Simulation summary

## HfGeSi2O8 (space group P3)
PET-OMAD-S (machine-learned potential) results
mean atomic volume: 18.8 A^3/atom